Simulation summary

Compound & Space group & System & Theory & Remark & Result \\
\hline
Co(0001) (clean surface) & - & reaction MoCl5 → MoCl5* (between the inhibitors) at a full inhibitor layer of acetylacetone (enol) (bound by Hacac → C5H7O2* + ½ H2; 2.7 per nm²), 1.47 nm² cell, gas at 10 Pa & transition-state theory on rev-vdW-DF2//r2SCAN+rVV10 & not checked against measurements; each molecule is taken to wait as the bound ion; from a constrained structure, not a true saddle; other bonds change too; the adsorbed precursor is ionized, so this holds only at about one per cell; the inhibitors move aside, over an unknown barrier; the product can fall back, so it assumes a further step that takes 1 s; the top may be a constrained point on the way into the layer; with estimated vibrations & common logarithm of the net per-site reaction rate in s⁻¹ at 250 °C, competition from other reactions ignored -5.6; common logarithm of the net per-site reaction rate in s⁻¹ at 400 °C, competition from other reactions ignored -6.2; common logarithm of the net per-site reaction rate in s⁻¹ at 550 °C, competition from other reactions ignored -7.6 \\
BaCuN & No. 15 & r2SCAN structure, axes b < c < a & r2SCAN+SOC & its Fermi surface is small, so slight doping could change this greatly; it has a gap, or nearly one, in some functional, so may be no metal & resistivity-mean free path product ρλ in the constant-λ approximation (from the orientationally averaged conductivity) 1220 ×10⁻¹⁶ Ω m² \\
amorphous Si3N4, surface groups: 4.3 NH2/nm² + 4.3 NH/nm² & - & reaction [C5H7O2]* + Ru(tmm)(CO)3 → [C5H7O2]Ru(tmm)(CO)2* + CO (Ru(tmm)(CO)3 = tricarbonyl(trimethylenemethane)ruthenium) at a full inhibitor layer of acetylacetone (enol) (bound by Hacac + NH2* → C5H7O2* + NH3; 3.4 per nm²), less one molecule per cell,, 1.16 nm² cell, gas at 10 Pa & transition-state theory on ωB97M-V//r2SCAN+rVV10 & not checked against measurements; an unconfirmed saddle; its edge-sharing tetrahedra may be unusually reactive; one patch of a glass that a learned potential made; the slab has a lower form; with estimated vibrations & Ea(from adsorbed state, 250 °C) in the Arrhenius rate law 1.79 eV; log k (base 10, k in s⁻¹) for the surface reaction from the adsorbed state at 250 °C -3.8; log10 of the rate constant of the reverse reaction in s⁻¹ at 250 °C 5.4; log10 of the fraction of impinging molecules that react at 250 °C -15.6 \\
third transition state in the aqueous cleavage of the Si-Si bond of SiF3-SiH3 (a cluster model of silicon) by OH⁻ & - & 3 further explicit waters, etchant at 1 mol/L, associative path; at this point: Si-Si breaks & ωB97M-V/SMD//B3LYP-D4 & - & Si–Si(leaving group) Wiberg bond index 0.17; charge of the central Si in Knizia's intrinsic atomic orbital scheme 2.04 e; IAO charge on the leaving Si -0.27 e \\